Bi1 Sc1 Se3 (R3m), titanium substituting for scandium, doped with 14.3% titanium | rVV10 | total magnetization of the cell: 1 μ_B | largest on-site spin moment: 0.770 μ_B